Within HSE06//r2SCAN+rVV10, bare 4H-SiC(11-20) (1.07 nm² cell) is found to have a HOMO level of the slab's upper half relative to vacuum of -5.95 eV and a LUMO level of the upper half of the slab relative to vacuum of -4.39 eV.
initially bare GaN(10-10), after adsorbing 6.1 H per nm² (0.99 nm² cell) was studied in HSE06//r2SCAN+rVV10, where its HOMO level of the slab's upper half relative to vacuum equals -6.37 eV and its LUMO level of the upper half of the slab relative to vacuum equals -2.49 eV.